DFT results

PdIr2Fe in R-3m, rhombohedral by GGA-PBEsol → total magnetic moment per atom 0.5 μB per atom
Al9NiTi2Pt3 in R3, rhombohedral by EAM (force field) → maximum zone-centre vibrational frequency of the computational cell 314.5 cm⁻¹
Ti2Sn in Cmcm by HSE03 → mean density of states in a window of roughly ±0.4 eV centred on E_F 0.855 states/eV per atom
Al5ZnSc6 in Cmmm, orthorhombic by r²SCAN → E_f -0.5 eV per atom
Zr2HfSeSTe4 in Cm, monoclinic by rev-vdW-DF2 → E_f -1.1 eV per atom
CaAg2GeSi in I4mm, neutral Si-on-Ge antisite, 25-atom cell by r²SCAN → avg. 1NN radial relaxation around the defect (+ outward, − inward) -0.055 Å, largest displacement magnitude among host-lattice atoms 0.066 Å
CoRuMnV in F-43m, cubic by GGA-PBEsol → lowest zone-centre optic mode frequency (negative when imaginary) 201.8 cm⁻¹
(010) Al2NP surface in Cm, monoclinic, t_film = 6.9 Å by HSE → E_vac − E_CBM 3.4 eV